Calculated properties

Within HSE06+rVV10 on r²SCAN+rVV10 geometries, a single Nb adatom on suspended graphene containing a H-passivated divacancy, one H on each of its 4 edge atoms (remark: not checked against measurements; a trap on the path costs more to leave; leaving the opening costs more) is found to have an energy barrier for passing through the monolayer from the landing site of 1.28 eV. Within DD-PBE0 on HSE06 geometries, the Cu_Zr defect in monoclinic ZrO2 (charge 0, spin 1/2, about C1 symmetry, nucleus: Zr with 7 O at 2.04 to 2.27 Å, 4.74 Å from the atom with the most spin) (remark: hardly checked against measurements for such a metal; the isotropic part is numerically unsure by about 3 MHz; the isotropic part lacks core polarization) is found to have a ⁹¹Zr Fermi contact term A_iso of -2.84 MHz. Within DFT (r2SCAN), an interstitial Mo atom in a-SiOₓ (x = 1.5) (charge 0 e, most stable site in each amorphous cell, cell-averaged) (remark: not checked against measurements; the glass is a bond-switching model) is found to have a solution energy relative to bulk Mo of 2.99 eV and an insertion energy relative to an isolated Mo atom of -2.63 eV. Within PBEsol on r²SCAN geometries, the recoil ejection of Cl from the surface of HCl-modified Si(100) (5.1 HCl nm⁻² added to the bare p(2×2) buckled-dimer surface) (outermost Cl atom with 1 Cl-Si bond to the surface, recoil along the outward surface normal, 1.18 nm² cell, 0 K) (remark: the same calculation in r2SCAN missed its lab check on differences between elements' cohesive energies) is found to have an E_removal (neutral Cl to infinite separation, unrelaxed) of 4.47 eV. heavily doped InP (F-43m) with 3.12% substitution of In by C ([C] = 6.1×10²⁰ cm⁻³) (periodic array of neutral dopants, at the undoped r2SCAN+rVV10 lattice, site symmetry 3m, no spin-orbit coupling) was studied in TASK on r²SCAN geometries (remark: not checked against measurements; another form is close in energy, and other methods may prefer it), where its valence-band shift ΔEv relative to the undoped crystal, aligned at the host cores equals 0.044 eV, its spectral weight retained by the valence band edge equals 78 %, its percentage contribution of carbon to the valence band maximum (VBM) equals 2.6 %, its exchange splitting of the valence band maximum (minority minus majority spin) equals -0.082 eV, its energy shift of the bottom of the conduction band on doping, with the cores of the host atoms lined up equals -0.398 eV and its spectral weight retained by the conduction band edge equals 50 %. Within binary-encounter-Bethe (BEB) theory on Hartree-Fock orbitals with an ωB97M-V threshold, gaseous WO(NMe2) (name: (dimethylamido)oxotungsten) (remark: not checked against measurements; Hartree-Fock's electronic state may differ from DFT's) is found to have a total ionisation cross section σ_ion for 50 eV electrons of 12.8 Å², a total ionisation cross section σ_ion for 70 eV electrons of 13.6 Å², a total ionisation cross section σ_ion for 100 eV electrons of 13.4 Å², a total ionisation cross section σ_ion for 200 eV electrons of 10.9 Å², a total ionisation cross section σ_ion for 500 eV electrons of 6.49 Å² and a total ionisation cross section σ_ion for 1000 eV electrons of 3.97 Å². Within hybrid DFT (HSE06), the H_i–Ga_Si pair in alpha-quartz SiO2 [P3221] (charge +1, spin 1/2, about C1 symmetry, nucleus: O with 2 Si at 1.58 to 1.64 Å, 2.56 Å from the atom with the most spin) (remark: HSE06, which gave the structure, may spread the hole too far) is found to have a principal component of A(¹⁷O) with the smallest absolute value of 8.00 MHz, an intermediate-magnitude principal value of the ¹⁷O hyperfine tensor of 8.28 MHz, an oxygen-17 hyperfine interaction tensor eigenvalue farthest from zero of -24.9 MHz and a core spin-polarisation contribution to A_iso(¹⁷O) of 9.01 MHz. Within r²SCAN+rVV10, one Ti atom on freestanding single-layer h-BN with an isolated N monovacancy (relaxed adsorption geometry, approach from above, periodic sheet of 71 atoms) is found to have an ε_HOMO relative to E_vac on the atom's side of -3.70 eV and an energy of the lowest unoccupied state referenced to the atom-side vacuum level of -2.68 eV. The F_i–P_Ge pair in diamond-cubic Ge [Fd-3m] (minimum-energy configuration at every charge state) was studied in DD-r²SCAN, where its Ω_rel at q = 0 equals 3.5 Å³, its formation energy sensitivity to equibiaxial tensile strain in the (001) plane for the defect with charge 0, ∂E_form/∂ε equals -21 meV/%, its minimum ∂E_form/∂ε over orientations, uniaxial tension along [110] with lateral relaxation, charge state 0 equals -13 meV/% and its maximum ∂E_form/∂ε over orientations, uniaxial tension along [110] with lateral relaxation, charge state 0 equals -7 meV/%. The reaction O-H* + RuO4 → O-RuO3(OH)* on 4H-SiC(0001), with one OH on each top Si atom (0.98 nm² cell) was studied in optB88-vdW//r²SCAN+rVV10 (remark: r2SCAN+rVV10 missed its lab check on barriers; a higher saddle may lie on the way; on the hexagonally stacked one of this polytype's two terraces; the path was followed in a higher electronic state), where its apparent activation energy relative to the separated reactants equals 1.02 eV. one Ru atom adsorbed on two Pt monolayers grown pseudomorphically on Ir(111) was studied in DFT-PBEsol (remark: the same calculation in r2SCAN+rVV10 missed its lab check on metal adatoms; the added element's arrangement is assumed), where its adatom binding energy relative to the free atom (negative = bound) equals -4.819 eV. Within PW6B95-D3(BJ)//ωB97X-D3(BJ), the gas-phase reaction Si(OCH3)3(CH2CH2CH3) + cyclo[OSiH2OSiH2] → Si(OCH3)2(CH2CH2CH3)(OSiH2OSiH2OCH3) (second reactant: a molecular model of a siloxane ring of two Si; surface modeled: silica) (remark: not checked against measurements) is found to have a reaction enthalpy ΔHr (298 K) of -157.0 kJ/mol.